First-principles data

amorphous InGaZnO4 of low density (5.24 g/cm³), O atom (bonded to 2 Ga and 1 Zn at 1.82 to 2.03 Å), defect-free, quenched sample 3 | r2SCAN with semicore states (remark: such values missed their lab check; a learned potential made the glass) | electric quadrupole coupling constant C_Q of the O-17 nucleus: 4.00 MHz